Computed values

With r2SCAN+rVV10//rev-vdW-DF2, we obtain for chd adsorbed on Rh(111) precovered with 11.9 H per nm² (1.01 nm² cell, chd: 1,3-cyclohexadiene) (remark: the same calculation in rev-vdW-DF2 missed its lab check on clean surfaces; the slab's lower magnetic state isn't used) an adsorption energy (negative if bound) of -2.34 eV and a change in adsorption energy from the clean surface (positive if weaker) of 0.47 eV.
With HSE06-D3//r2SCAN+rVV10, we obtain for ZrCl4 on Ge(110) terminated by one H atom per surface Ge atom (coverage 0.74 per nm², intact) (remark: not checked against measurements) an adsorption energy (negative if bound) of -0.58 eV.
With RPBE-D3//r2SCAN+rVV10, we obtain for MeOH adsorbed on bare tetragonal SrTiO3(001), TiO2-ended (coverage 0.83 per nm², intact) (remark: the real surface's reconstruction is left out) an adsorption energy (negative if bound) of -0.90 eV.
With RPBE//rev-vdW-DF2, we obtain for atomic Cl coadsorbed with a pre-existing N adlayer (14.8 atoms nm⁻²) on Si-terminated Mo3Si(110) (1.35 nm² cell) (remark: the same calculation in rev-vdW-DF2 missed its lab check on clean surfaces; the surface itself rearranges; the layer rearranges into a lower form than its reference; the layer has a lower arrangement that the search missed; may include a further rebuilding of the surface) an adsorption energy (negative if bound) of -3.47 eV.
With rev-vdW-DF2, we obtain for adsorbed IrCl(CO)3 on Ir(111) with preadsorbed Cl at 6.8 atoms/nm² (1.03 nm² cell) (remark: this method missed its lab check on clean surfaces) an adsorption energy (negative if bound) of -1.72 eV.
With RPBE//rev-vdW-DF2, we obtain for SiCl4 on Si-terminated C54 TiSi2(111) with preadsorbed CH3CH(CH3)O (3.7 nm⁻²) (1.36 nm² cell) (remark: the same calculation in rev-vdW-DF2 missed its lab check on clean surfaces; the surface itself rearranges) an adsorption energy (negative if bound) of 0.24 eV and a change in adsorption energy from the clean surface (positive if weaker) of 0.02 eV.
Calculations on SiH3N(CH3)2 on PtSi(011) (axes b < a < c), Si termination, precovered with 5.1 F per nm² (1.58 nm² cell) with rev-vdW-DF2 (remark: this method missed its lab check on clean surfaces) yield an adsorption energy (negative if bound) of -0.70 eV and a change in adsorption energy from the clean surface (positive if weaker) of 0.68 eV.
With rev-vdW-DF2, we obtain for SiH4 on Si-terminated tetragonal MoSi2(112) with 4.8 preadsorbed Cl atoms per nm² (1.24 nm² cell) (remark: this method missed its lab check on clean surfaces) an adsorption energy (negative if bound) of -0.21 eV and a change in adsorption energy from the clean surface (positive if weaker) of 0.01 eV.
With ωB97M-V//r2SCAN+rVV10, we obtain for HCOOH adsorbed on GaN(0001), with NH2 on three in four of the top Ga atoms and NH3 on the rest (coverage 0.95 per nm², intact) (remark: not checked against measurements; the slab has an unscreened polarization field; at best metastable, as a reacted form is lower in r2SCAN+rVV10) an adsorption energy (negative if bound) of -0.55 eV.
Calculations on pyridine adsorbed on AlN(10-10), with one F on each top Al and one H on each top N (coverage 1.08 per nm², intact) with HSE06-D3//r2SCAN+rVV10 (remark: not checked against measurements) yield an adsorption energy (negative if bound) of -0.74 eV.
With HSE06-D3//r2SCAN+rVV10, we obtain for AlEt3 adsorbed on fluorinated β-Ga2O3(010), with 2.9 terminal F and 8.7 bridging F per nm² (coverage 0.73 per nm², intact) (remark: not checked against measurements; partly dissociated, with a bond stretched by over 18%; counts from the monomer, though the vapour can be largely dimers; the surface is metastable, as it has a lower form; at best metastable, as a reacted form is lower in r2SCAN+rVV10; a bond of the surface opens) an adsorption energy (negative if bound) of -2.95 eV.
With r2SCAN+rVV10//rev-vdW-DF2, we obtain for SiH2I2 on Co/Si-terminated CoSi(100) with 8.5 preadsorbed Cl atoms/nm² (1.17 nm² cell) (remark: the same calculation in rev-vdW-DF2 missed its lab check on clean surfaces; the surface itself rearranges; it may split as it lands; the slab's lower magnetic state isn't used) an adsorption energy (negative if bound) of -0.43 eV.
With optB88-vdW//rev-vdW-DF2, we obtain for RhF6 adsorbed on Si-terminated MnP-structured RhSi(011) (b < a < c) precovered with 12.6 H nm⁻² (1.58 nm² cell) (remark: the same calculation in rev-vdW-DF2 missed its lab check on clean surfaces; it may split as it lands) an adsorption energy (negative if bound) of -5.41 eV and a change in adsorption energy from the clean surface (positive if weaker) of 1.18 eV.
Calculations on BH3(ads) on N(CH3)2-precovered Mo(321) with a N(CH3)2 areal density of 3.6 × 10^14 cm⁻² (1.11 nm² cell) with rev-vdW-DF2 (remark: this method missed its lab check on clean surfaces) yield an adsorption energy (negative if bound) of -2.67 eV and a change in adsorption energy from the clean surface (positive if weaker) of 0.21 eV.
Calculations on XeF2 on the unpassivated (111) face of bixbyite-phase In2O3 (coverage 0.56 per nm², intact) with ωB97M-V//r2SCAN+rVV10 (remark: not checked against measurements; at best metastable, as a reacted form is lower in r2SCAN+rVV10) yield an adsorption energy (negative if bound) of -0.90 eV.
With optB88-vdW//rev-vdW-DF2, we obtain for Ti(CH3CH(CH3)O)4 on Si/Ti-terminated Ti5Si3(0001) (remark: the same calculation in rev-vdW-DF2 missed its lab check) an adsorption energy (negative if bound) of -3.95 eV and a formation energy (against Ti(s), CH4(g), H2O(g) and H2(g)) of -0.15 eV.
With r2SCAN+rVV10//rev-vdW-DF2, we obtain for SiCl2 adsorbed on Ru/Si-terminated CsCl-type RuSi(110) precovered with 14.4 Si per nm² (0.97 nm² cell) (remark: the same calculation in rev-vdW-DF2 missed its lab check on clean surfaces; the surface itself rearranges) an adsorption energy (negative if bound) of -2.08 eV and a change in adsorption energy from the clean surface (positive if weaker) of 0.80 eV.
Calculations on adsorbed H2O on Ru(0001) bearing 2.9 preadsorbed trimethylenemethane (tmm) units per nm² (1.02 nm² cell, tmm: trimethylenemethane) with r2SCAN+rVV10//rev-vdW-DF2 (remark: the same calculation in rev-vdW-DF2 missed its lab check on clean surfaces) yield an adsorption energy (negative if bound) of -0.21 eV.
Calculations on AlH(CH3)2 on Al/Ir-terminated IrAl(110) with 7.8 preadsorbed Cl atoms/nm² (1.02 nm² cell) with optB88-vdW//rev-vdW-DF2 (remark: the same calculation in rev-vdW-DF2 missed its lab check on clean surfaces; an adsorbed state may be short-lived; it may split as it lands) yield an adsorption energy (negative if bound) of -1.76 eV.
Calculations on Ni(dmap)2 adsorbed on Al/Ni-terminated NiAl(110) precovered with 2.4 CH3 per nm² (1.64 nm² cell, dmap: 1-dimethylamino-2-propoxide) with rev-vdW-DF2 (remark: this method missed its lab check on clean surfaces) yield an adsorption energy (negative if bound) of -1.89 eV and a change in adsorption energy from the clean surface (positive if weaker) of 0.14 eV.
Calculations on AlEt3 adsorbed on Si0.5Ge0.5(100)-(2×1), with one Cl on each dimer atom (coverage 0.82 per nm², intact) with ωB97M-V//r2SCAN+rVV10 (remark: not checked against measurements; one random arrangement of the alloy; counts from the monomer, though the vapour can be largely dimers; at best metastable, as a reacted form is lower in r2SCAN+rVV10) yield an adsorption energy (negative if bound) of -0.66 eV.
With optB88-vdW//rev-vdW-DF2, we obtain for SiHCl3 on IrSi(011) (axes b < a < c), Si termination, precovered with 19.1 Ir per nm² (1.57 nm² cell) (remark: the same calculation in rev-vdW-DF2 missed its lab check on clean surfaces; the surface itself rearranges; it may split as it lands) an adsorption energy (negative if bound) of -0.74 eV.
With r2SCAN+rVV10, we obtain for W(CO)6 on the bare GaAs(110) surface (coverage 0.74 per nm², intact) (remark: this method missed its lab check) an adsorption energy (negative if bound) of -0.58 eV.
Calculations on Al(CH3CH(CH2)CH3)3 adsorbed on Al-terminated θ-CuAl2(001) precovered with 1.6 dmap per nm² (1.83 nm² cell, dmap: 1-dimethylamino-2-propoxide) with optB88-vdW//rev-vdW-DF2 (remark: the same calculation in rev-vdW-DF2 missed its lab check on clean surfaces; the layer rearranges into a higher form than its reference, and a lower one may exist; an adsorbed state may be short-lived; it may split as it lands) yield an adsorption energy (negative if bound) of -1.49 eV and a change in adsorption energy from the clean surface (positive if weaker) of -0.03 eV.
With RPBE//rev-vdW-DF2, we obtain for atomic I coadsorbed with a pre-existing Co adlayer (5.4 atoms nm⁻²) on Si-terminated CoSi2(111) (1.12 nm² cell) (remark: the same calculation in rev-vdW-DF2 missed its lab check on clean surfaces) an adsorption energy (negative if bound) of -2.53 eV and a change in adsorption energy from the clean surface (positive if weaker) of -0.57 eV.
With rev-vdW-DF2, we obtain for Ta(NtBu)(NEt2)3 adsorbed on bare Pt(111) (coverage 0.60 per nm², intact) (remark: the same calculation in r2SCAN+rVV10 missed its lab check) an adsorption energy (negative if bound) of -2.81 eV.
With HSE06-D3//r2SCAN+rVV10, we obtain for MeOH adsorbed on fluorinated α-Al2O3(0001), with 5.1 terminal F and 5.1 bridging F per nm² (coverage 0.73 per nm², intact) (remark: not checked against measurements; a bond of the surface opens) an adsorption energy (negative if bound) of -1.50 eV.
Calculations on aniline adsorbed on amorphous Si3N4 with 4.3 F and 4.3 NH per nm² (coverage 0.86 per nm², intact) with HSE06-D3//r2SCAN+rVV10 (remark: not checked against measurements; one small patch, and a learned potential made the glass; the surface is metastable, as it has a lower form) yield an adsorption energy (negative if bound) of -1.01 eV.
With r2SCAN+rVV10//rev-vdW-DF2, we obtain for CO adsorbed on Si-terminated tetragonal WSi2(112) precovered with 14.5 Si per nm² (1.24 nm² cell) (remark: the same calculation in rev-vdW-DF2 missed its lab check on clean surfaces; the surface itself rearranges; the search may have missed a lower arrangement of the layer) an adsorption energy (negative if bound) of -1.46 eV and a change in adsorption energy from the clean surface (positive if weaker) of -0.63 eV.
Calculations on Mo(CO)6 adsorbate on the (110) face of fluorinated rutile SnO2, 4.7 terminal F/nm² and 4.7 bridging F/nm² (coverage 0.78 per nm², intact) with RPBE-D3//r2SCAN+rVV10 (remark: not checked against measurements; the gap nearly closes, so it's sensitive to the cell and method; depends on the slab's thickness) yield an adsorption energy (negative if bound) of -0.70 eV.
With r2SCAN+rVV10, we obtain for TaCl5 adsorbed on chlorinated monoclinic HfO2(-111), with 2.3 terminal Cl and 6.9 bridging Cl per nm² (coverage 0.76 per nm², intact) (remark: not checked against measurements) an adsorption energy (negative if bound) of -0.68 eV.
Calculations on ScCp3 adsorbed on Al/Sc-terminated Al3Sc(111) precovered with 6.9 CH3 per nm² (2.03 nm² cell) with r2SCAN+rVV10//rev-vdW-DF2 (remark: the same calculation in rev-vdW-DF2 missed its lab check on clean surfaces) yield an adsorption energy (negative if bound) of -0.63 eV.